1. L10 NiCu: DFT-LDA mean Fermi speed 3.061 10⁵ m/s
2. InGaNSb in P3m1, no. 156: DFT-LDA (remark: doubtful) mean Fermi speed 4.404 10⁵ m/s
3. ordered Sn0.5Ge0.5 in P63/mmc, no. 194: DFT-LDA mean Fermi speed 9.188 10⁵ m/s
4. TaPbPCl in P3m1, no. 156: DFT-LDA (remark: doubtful) mean Fermi speed 5.014 10⁵ m/s
5. ordered TiSi0.5Ge0.5 in P-6m2, no. 187: GGA-PBE mean Fermi speed 3.113 10⁵ m/s
6. ordered Hf0.5Zr0.5N in P-6m2, no. 187: GGA-PBEsol (remark: doubtful) mean Fermi speed 4.741 10⁵ m/s
7. vanadium carbide in P-6m2, no. 187: GGA-PBEsol mean Fermi speed 2.580 10⁵ m/s, spin polarisation near the Fermi level -10.78 %, largest local spin magnetic moment μ_spin 0.474 μB
8. Cu3Zn in Pmmm, no. 47: GGA-PBE (remark: doubtful) mean Fermi speed 9.523 10⁵ m/s